{"compound": "hafnium zirconate", "space_group": "No. 59", "system": "+1.5% (001) biaxial strain", "method": "r²SCAN", "remark": "doubtful", "hole effective mass m_h* harmonically averaged over directions [m₀]": 1.427}
{"compound": "Fe3Co5", "space_group": "No. 25", "system": "-1.6% (010) biaxial strain", "method": "PET-OMat-S (machine-learned potential)", "cell volume per atom [Å³ per atom]": 10}